First-principles data

Calculations on interstitial O at the asymmetric 35.4° grain boundary (1 -4 1)/(-11 -4 5) (Σ27) in fcc Rh (site ranked 132 of 146 from the most stable by a learned potential, 1.09 solute atoms per nm²) with r2SCAN meta-GGA yield a nearest-neighbour O–Rh spacing (minimum) of 1.98 angstrom, a Bader charge on the oxygen solute of -0.89 e and a Voronoi volume of the O solute of 10.6 Å^3.

With transition-state theory on r2SCAN+rVV10, we obtain for the reaction [C8H11O2Si]* + Ru(tmm)(CO)3 → [C8H11O2Si]Ru(tmm)(CO)2* + CO (Ru(tmm)(CO)3 = tricarbonyl(trimethylenemethane)ruthenium) at a full inhibitor layer of trimethoxy(phenyl)silane (bound by SiPh(OMe)3 + H* → SiC8H11O2* + CH4O; 2.1 per nm²) on amorphous SiO2 surface bearing 4.1 OH groups per nm² (A = 1.45 nm², P = 10 Pa) (remark: not checked against measurements; an unconfirmed saddle; one patch of a glass that a learned potential made; the slab has a lower form; with estimated vibrations) a lg(r_net / s⁻¹) per site, competing pathways excluded, T = 150 °C of -15.6, a lg(r_net / s⁻¹) per site, competing pathways excluded, T = 250 °C of -13.0 and a lg(r_net / s⁻¹) per site, competing pathways excluded, T = 350 °C of -11.2.

Calculations on the gas-phase ion-pair formation e⁻ + GaMe(OH) → GaMe⁺ + OH⁻ + e⁻ with r2SCAN-D4//ωB97X-D3(BJ) (remark: not checked against measurements) yield a thermodynamic threshold energy at 0 K of 9.16 eV.

With r2SCAN+rVV10, we obtain for GaCl3 adsorbed on the clean W(110) surface (coverage 0.88 per nm², reacted: split into GaCl (on W) and 2 × Cl (on W), 2 Ga-Cl bonds opened) (remark: this method missed its lab check; counts from the monomer, though the vapour can be largely dimers; other products may be lower) an E_ads for reactive adsorption from the gas phase (negative if exothermic) of -4.94 eV.